First-principles data

SmInN2 [R-3m] by r²SCAN+rVV10 => volume 14.2 Å³/atom
monoclinic B5C2 [C2/c] by r²SCAN+rVV10 => volume 6.8 Å³/atom